DFT results

PET-OMat-S (machine-learned potential) gives β-NaFeO2-type magnesium silicon nitride (+2.4% uniaxial strain along [010], other dimensions held) a minimum optical phonon frequency ω$_{min}$ at the Γ point (imaginary modes negative) of 216.9 cm⁻¹.